Calculated properties

AM05 run on Pt2MgGa intermetallic (#123) (remark: doubtful) finished: average electron speed at the Fermi level = 7.411 10⁵ m/s
GW (G0W0@PBE) run on AuCu I (remark: doubtful) finished: average electron speed at the Fermi level = 10.36 10⁵ m/s
r2SCAN run on CaMgYZn (P4mm) finished: average electron speed at the Fermi level = 3.407 10⁵ m/s, unscreened plasma energy averaged over polarisation directions = 3.538 eV, ab-plane unscreened plasma frequency = 3.531 eV, ωp ∥ c = 3.552 eV, ρ0λ averaged over transport directions = 17.73 10⁻¹⁶ Ω m², bulk resistivity × MFP, basal plane = 18.22 10⁻¹⁶ Ω m²
r2SCAN run on PtAu2Zn intermetallic (#123), on the lattice of NiAu2Zn (remark: doubtful) finished: average electron speed at the Fermi level = 7.392 10⁵ m/s
vdW-DF-C09 run on moncheite (platinum ditelluride) (remark: doubtful) finished: average electron speed at the Fermi level = 5.536 10⁵ m/s
r²SCAN+rVV10 run on ordered Ta0.5Nb0.5Mn (#123), on the lattice of HfNbMn2 (remark: doubtful) finished: average electron speed at the Fermi level = 5.034 10⁵ m/s
LDA run on L12 PdCu3 (Pm-3m) (remark: doubtful) finished: average electron speed at the Fermi level = 6.264 10⁵ m/s
HSE06 run on HfTi2Zn (P4/mmm) (remark: doubtful) finished: average electron speed at the Fermi level = 3.433 10⁵ m/s
PBEsol run on hcp cadmium metal, -0.75% uniaxial strain along [11-20] (remark: doubtful) finished: average electron speed at the Fermi level = 11.78 10⁵ m/s
optB88-vdW run on NiAs-type scandium monotelluride (#194) (remark: doubtful) finished: average electron speed at the Fermi level = 2.685 10⁵ m/s
HSE06 run on Zr2TiAu (P4/mmm), on the lattice of Zr2TiCu (remark: doubtful) finished: average electron speed at the Fermi level = 3.103 10⁵ m/s
HISS run on BaIrNiCu intermetallic (#160), -0.8% biaxial strain in the (0001) plane (remark: doubtful) finished: average electron speed at the Fermi level = 6.602 10⁵ m/s
vdW-DF3-opt1 run on TaAu intermetallic (#129) (remark: doubtful) finished: average electron speed at the Fermi level = 4.972 10⁵ m/s
PBEsol run on CaYAgZn intermetallic (#216) (remark: doubtful) finished: average electron speed at the Fermi level = 4.572 10⁵ m/s
r²SCAN+D3(BJ)-ATM run on Zr2TiGa intermetallic (#123), on the lattice of Zr2TiSn (remark: doubtful) finished: average electron speed at the Fermi level = 2.451 10⁵ m/s
LDA run on α-tantalum hemicarbide, +1.6% biaxial strain in the (11-20) plane, other dimensions held (remark: doubtful) finished: average electron speed at the Fermi level = 3.803 10⁵ m/s